DFT results

IrSbS [Pmn21] by PBE -> E_f -0.38 eV atom⁻¹
A-type Y₂O₃ [P3̄m1] by r2SCAN (remark: doubtful: it includes the strain energy of another functional's geometry) -> E_f -3.84 eV atom⁻¹; vs expt.: Y2O3 (C-type, Ia-3): formation enthalpy -1878.2 kJ/mol (298 K)
Ag3In [C2/m] by PET-OMat-S (machine-learned potential) -> E_f -0.02 eV atom⁻¹
ordered Sc₀.₅In₀.₅N [R3̄m] by PET-MAD-S 1.6 (machine-learned potential) -> E_f -1.08 eV atom⁻¹
Ni₆Co [C2/m] by PET-OMat-S (machine-learned potential) -> E_f 0.00 eV atom⁻¹
CdCaAg₄N₂I₂ [I4/mmm] by PBEsol -> E_f -0.01 eV atom⁻¹
Ti₂Cr₂AgCuS₈ [Imm2] by BLYP (remark: doubtful: it includes the strain energy of another functional's geometry) -> E_f -0.90 eV atom⁻¹
ordered Al₀.₅In₀.₅Sb₀.₇₅As₀.₂₅ [Cmm2] by revPBE+D3(BJ) (remark: doubtful: it includes the strain energy of another functional's geometry) -> E_f -0.04 eV atom⁻¹
ordered MoS₀.₂₅Se₀.₂₅Te₁.₅ [Pm], two-dimensional crystal, 1-layer by PBE+D3(BJ) -> E_f -0.28 eV atom⁻¹
TiO₂-B by vdW-DF-cx (remark: doubtful: it includes the strain energy of another functional's geometry) -> E_f -3.28 eV atom⁻¹; vs expt.: TiO2 (phase not stated): formation enthalpy -939.7 kJ/mol (298.15 K)
NbZr₂Hf₅N₈ [Pm] by RPBE (remark: doubtful: it includes the strain energy of another functional's geometry) -> E_f -1.45 eV atom⁻¹
ordered Mg₀.₈Cd₀.₂O [Immm] by PBEsol -> E_f -2.42 eV atom⁻¹
ordered W₀.₅Mo₀.₅Se₂ [Pmma] by PET-MAD-S 1.6 (machine-learned potential) (remark: doubtful: it includes the strain energy of another functional's geometry) -> E_f -0.68 eV atom⁻¹
B4Al4P6SbAs [Imm2] by PET-OMAD-S+D3(BJ) (machine-learned potential) -> E_f -0.10 eV atom⁻¹
InBi₂SbTe₆ [Pm], two-dimensional crystal, 1-layer by PET-OMAD-S+D3(BJ) (machine-learned potential) -> E_f -0.06 eV atom⁻¹
SiGeS2Se2 [P1] by PBEsol (remark: doubtful: it includes the strain energy of another functional's geometry) -> E_f -0.39 eV atom⁻¹